[r2SCAN+rVV10] InSnS3 (space group R-3): E_f = -0.52 eV/atom